Simulation summary

| crystal | space group | case | method | remark | result |
|---|---|---|---|---|---|
| Si solute at the fcc Cu Σ5 (001) twist boundary | - | solute in place of Cu, solute density per area 3.13 nm⁻² | r2SCAN | the solute changed the boundary's structure | minimum Si-Cu distance 2.31 angstrom; net Bader charge of the Si solute atom 0.20 e; GB expansion along the plane normal, referenced to the clean GB 0.01 angstrom |
| HfZrO₄ | Pc, No. 7 | Co at the Hf position, polar orthorhombic phase, Hf and Zr in alternate (001) planes, charge +1, spin 1, about C1 symmetry, nucleus: O with 1 Co at 1.89 Å, 1 Zr at 2.48 Å and 1 Hf at 2.55 Å, 1.89 Å from the atom with the most spin | r2SCAN on HSE06 geometries | a lower, rearranged state exists; the ground state is unsure | ¹⁷O NQCC -10.3 MHz; Voronoi spin population of the atom 0.801 electrons |
| ScI₃ on Al/Sc-terminated Al₃Sc(111) with 8.6 preadsorbed CH₃ per nm² | - | 1.16 nm² surface supercell | rev-vdW-DF2 | - | largest Sc-I bond length inside the adsorbate 2.70 angstrom |
| aqueous cleavage of the Si-H bond of Si-H at a corner of a ten-atom cage cut from silicon and capped with H, as on a (111) face (a cluster model of silicon) by HF2⁻ with NH4⁺ | - | 1 M pre-complexed etchant, +3 explicit H2O, direct reaction, no adduct formed | ωB97M-V/SMD//B3LYP-D4 | this method missed its lab check; the change with temperature is unreliable | effective activation Gibbs energy at 80 °C (maximum rise above the lowest preceding minimum, reactants included) 134.6 kJ/mol; decadic logarithm of the Eyring–Polanyi rate per bond in s⁻¹ at 80 °C with the pre-formed etchant complex at 1 mol dm⁻³ -7.0 |
| Ru₂Al₃ | I4/mmm, No. 139 | Co diffusion by exchange with a vacancy, replacing ruthenium, with a ruthenium-site vacancy as its partner | RPBE on r2SCAN geometries | not checked against measurements; an upper bound; activation energies built on it missed their lab check | Em in the (001) plane 2.96 eV; Em (3D), upper bound 5.56 eV; E_saddle,max (solute hops) − E_min (solute–vacancy pair) 2.61 eV |
| hydroxylated (101) face of α-cristobalite SiO₂ with 4.9 OH nm⁻² present as single silanols | - | band of the skeletal bend at C bonded to O and Ru (mixed with the skeletal bend at Ru bonded to seven C and O; skeletal bend at CH bonded to two C and Ru; the highest in wavenumber of 3 such; 2 modes per cell) at the reacting site after the step O-H* + RuCpEt(CO)2 → O-Ru(C5H5)(CO)2* + C2H6, 1.6 nm² supercell | r2SCAN+rVV10 | the product may have lower forms | participation of the named motion in the band 35 % |
| Ni diffusion in bulk fcc Rh | - | - | RPBE | the same calculation in r2SCAN missed its lab check | Em of the substitutional Ni–Rh vacancy pair 1.52 eV |
| 16-formula-unit anatase TiO₂ cell containing 1 substitutional Y_Ti and 1 interstitial Li_i | - | lowest-energy config. found, stress σ = 0, s.g. P1 | r2SCAN+rVV10 | not checked against measurements | normalized projection of the VBM onto O atoms 0.96; fractional contribution of titanium to the conduction band edge 0.96 |
| W₂C | P3̄1m, No. 162 | Ir diffusion by exchange with a vacancy, substitutional on the W site, paired with a W vacancy, chemical potentials limited by the elemental phases or spontaneous vacancy formation, competing compounds neglected | RPBE on r2SCAN geometries | the same calculation in r2SCAN missed its lab check; diffusion in real samples may be far faster | diffusion activation energy at the equilibrium vacancy concentration under W-rich conditions 3.83 eV; diffusion activation energy at the equilibrium vacancy concentration under C-rich conditions 3.78 eV |
| amorphous In-Ga-O with In:Ga = 1:5 | - | O atom (neighbours Ga at 1.83 Å (which has 4 O), Ga at 1.86 Å (4 O), In at 2.27 Å (5 O); 3.31 Å from the defect) at an O vacancy (charge 0; the missing O was bonded to 3 Ga; nearest metals Ga at 1.7 Å, Ga at 2.2 Å, Ga at 2.2 Å, Ga at 3.4 Å and Ga at 3.5 Å) | LAK with a full core hole on r2SCAN geometries | such values missed their lab check; a learned potential made the glass; includes a lasting rearrangement of the glass | change in oxygen K-edge X-ray absorption onset energy from that of the same atom without the defect -0.52 eV; defect-induced shift of the same atom's O K-edge absorption centroid -0.46 eV |
| rearranged bare C54-TiSi₂(001) carrying 15.3 adsorbed S per nm² | - | removal of one surface atom as SiS(g), surface unit cell of 1.57 nm² | r2SCAN+rVV10 | not checked against measurements; a rebuilt layer, which a real surface needn't reach; an upper bound | removal energy at the easiest site found, with any ligands taken from the surface 3.20 eV |
| the gas-phase dissociative ionization e⁻ + Mg(NHMe)(NEtMe) → Mg(NEtMe) + NHMe⁺ (rearranged) + 2 e⁻ | - | - | r2SCAN-D4//ωB97X-D3(BJ) | not checked against measurements | thermochemical threshold at 0 K 9.09 eV |